DFT results

PySCF (B3LYP, small basis) run on HF/trifluoroacetic acid at 280 °C and 3000 Pa (remark: the pressure is the additive's, beside 1,000 Pa of HF) finished: helper TS energy on nitride = -0.44 eV, fraction of the nitride etch rate due to the additive = 0.39, additive-assisted transition-state energy on oxide = 0.11 eV, log₁₀ of the etch rate R_nitride in nm·min⁻¹ = -1.65, log₁₀ S (selectivity for nitride) = 1.84